Simulation summary

With MACE-MPA-0+D3(BJ) (machine-learned potential), we obtain for tetragonal BaSrOTe (P4/nmm) (SL with (m, n) = (1, 1)) a C11 of 58.49 GPa, a C12 of 63.88 GPa, a C13 of 3.81 GPa, a C33 of 70.79 GPa, a C44 of 10.80 GPa and a highest phonon frequency at q = 0 for the cell used in the calculation of 330.7 cm^-1.

Calculations on tetragonal Pt₃Mg₂In (P4/mmm) with PET-OMat-S (machine-learned potential) yield a C11 of 136.5 GPa, a C12 of 140.1 GPa, a C13 of 95.20 GPa, a C33 of 225.2 GPa, a C44 of 61.46 GPa and a highest phonon frequency at q = 0 for the cell used in the calculation of 329.2 cm^-1.

Calculations on AgInS2 (R-3m) with DFT-PBEsol yield a C11 of 132.2 GPa, a C12 of 62.58 GPa, a C13 of 62.81 GPa, a C33 of 109.5 GPa and a C44 of -3.55 GPa.

Calculations on tetragonal LaAuCuSn₂ (P4/nmm) with PET-OMat-S (machine-learned potential) yield a C11 of 105.8 GPa, a C12 of 50.32 GPa, a C13 of 65.86 GPa, a C33 of 105.1 GPa, a C44 of -10.15 GPa and a highest phonon frequency at q = 0 for the cell used in the calculation of 213.8 cm^-1.

With PET-MAD-S 1.6 (machine-learned potential), we obtain for tetragonal HgCu₂SbS₄ (I4̄2m) a C11 of 78.84 GPa, a C12 of 58.53 GPa, a C13 of 58.61 GPa, a C33 of 82.08 GPa and a C44 of 0.03 GPa.